DFT results

r²SCAN predicts that LaVB₄ (space group No. 191) has an interband ε2 (3 eV) of 13 and an interband ε2 (5 eV) of 10.
r2SCAN+rVV10 gives Cs3DyEr2Te6 (space group C2/m) a distance to the next valence band of 0.00 eV.
HSE gives Sr₂RuAgN (space group No. 123) a calculated band gap of 0.0 eV.
r2SCAN+rVV10 gives FrSbCl4 (space group C2/m) a volume of 31 Å³/atom.
r²SCAN gives UPuFeIr (space group No. 216) an energy of formation of -0.3 eV/atom.
r2SCAN+U+rVV10 shifted to the HSE06 gap gives KCdCoCl₅ (space group No. 15) a refractive index at 589 nm (nearly perpendicular to the bc plane) of 1.74, a refractive index at 589 nm (along b) of 1.76 and a refractive index at 589 nm (at 8° from c) of 1.77.
r²SCAN predicts that SrIn6Sn5 (space group Immm) has a plasma frequency of 5.31 eV, a rms Fermi velocity of 7.68 ×10⁵ m/s, a resistivity times mean free path of 14.6 ×10⁻¹⁶ Ω m², a lowest plasma frequency of 4.80 eV, a highest plasma frequency of 5.88 eV and a resistivity times mean free path along best axis of 12.0 ×10⁻¹⁶ Ω m².
r2SCAN+U+rVV10 gives NaTlCo₂Cl₈ (space group No. 2) an energy above hull of 163 meV/atom, a density of 3.39 g/cm³ and a formation energy with spin-orbit coupling of -0.984 eV/atom.
r2SCAN+U gives La₂FeSnO₆ (space group No. 148) an electrons per atom (filled shells, La 5d) of 1.2, a band centre from the valence band top (filled shells, La 5d) of -4.27 eV, an electrons per atom (filled shells, La 4f) of 0.2, a band centre from the valence band top (filled shells, La 4f) of -3.50 eV, an electrons per atom (filled shells, Fe 3d) of 6.1 and a band centre from the valence band top (filled shells, Fe 3d) of -3.53 eV.
r²SCAN gives Y₃Ir₂Zn₉ (space group No. 71) a reflectance (450 nm) of 49 %, a reflectance (550 nm) of 58 %, a reflectance (633 nm) of 65 % and a reflectance (650 nm) of 66 %.
r²SCAN gives Ba3Mg2Zn (space group P4/mmm) (remark: metallic, and in good metals electrons carry most of the heat) a bulk over shear modulus of 1.48, a longitudinal sound speed of 3.05 km/s, a transverse sound speed of 1.82 km/s, a mean sound speed of 2.02 km/s, a Debye temperature of 177 K and a minimum lattice thermal conductivity of 0.32 W/(m K).
r²SCAN predicts that LaPd₅In₂ (space group No. 71) has a shear modulus of 16.5 GPa, a Young's modulus of 47.1 GPa, a Poisson ratio of 0.43, a density of 9.51 g/cm³, a hydrostatic bulk modulus of 108 GPa and a universal anisotropy index of 21.
r²SCAN gives YZr₅ (space group No. 189) an interband ε2 (0.5 eV) of 51, an interband ε2 (0.75 eV) of 64, an interband ε2 (1 eV) of 51, an interband ε2 (1.25 eV) of 35, an interband ε2 (1.5 eV) of 31 and an interband ε2 (2 eV) of 31.
r²SCAN predicts that LiBaClF₂ (space group No. 63) has an energy of formation of -3.4 eV/atom.
r²SCAN predicts that TaPtAl (space group No. 107) has a width of hyperbolic range of 0.00 eV and a mean interband ε2 from 800 to 2500 nm of 27.
r2SCAN+rVV10 gives Cs₂CrS₄ (space group No. 62) an electrons per atom (filled shells, Cs 5p) of 6.0, a band centre from the valence band top (filled shells, Cs 5p) of -7.33 eV, an electrons per atom (filled shells, Cr 3d) of 5.0, a band centre from the valence band top (filled shells, Cr 3d) of -2.72 eV, an electrons per atom (filled shells, S 3p) of 4.6 and a band centre from the valence band top (filled shells, S 3p) of -1.81 eV.
r2SCAN+rVV10 gives triclinic H₃BO₃ (space group No. 2) a bulk modulus of 20 GPa.
r2SCAN+rVV10 gives Sr₄P (space group No. 43) an elastic constant (C44) of 13.5 GPa, an elastic constant (C55) of 8.0 GPa and an elastic constant (C66) of 7.4 GPa.
r²SCAN predicts that LaPdP (space group No. 194) has a volume of 21 Å³/atom.
r²SCAN gives CaHgPb (space group P63/mmc) a reflectance (450 nm) of 63 %, a reflectance (550 nm) of 67 %, a reflectance (633 nm) of 70 % and a reflectance (650 nm) of 69 %.
r2SCAN+U+rVV10 predicts that Fe₂CrI₈ (space group No. 8) has an energy of formation of -0.3 eV/atom.
r2SCAN+rVV10 predicts that C₁₅H₁₇N₃O₂ (space group No. 4) has a distance to the next valence band of 0.00 eV.
HSE gives CaBrCl (space group No. 156) a calculated least direct gap of 6.31 eV and a calculated band gap with spin-orbit coupling of 6.13 eV.
r²SCAN gives Ca₄RhSb (space group No. 15) a net spin moment (with spin-orbit coupling) of 0.20 μB per formula unit.